crystal & symmetry & theory & AFQMC atomization energy per atom [eV atom⁻¹] & fraction of the cohesive energy due to electron correlation [%] & experiment \\
\hline
SiPN$_3$ & P2$_1$ & AFQMC on cohesion (with the RPA's size correction) & 5.35 & 44 & - \\
CaF2 & Fm-3m & AFQMC on cohesion (with the RPA's size correction) & 5.45 & 23 & cohesive energy 5.36 eV per atom (heats of formation) \\
vacancy-ordered double perovskite Cs$_2$TeBr$_6$ & - & AFQMC on cohesion (with the RPA's size correction) & 2.61 & 49 & - \\
CuPN$_2$ & I$\bar{4}$2d & AFQMC on cohesion (with the RPA's size correction) & 4.50 & 54 & - \\
RbSrBrCl$_2$ & P4/mbm & AFQMC on cohesion (with the RPA's size correction) & 3.82 & 22 & - \\
Sr2CuAlO4 & P4/mmm & AFQMC on cohesion (with the RPA's size correction) & 5.34 & 37 & - \\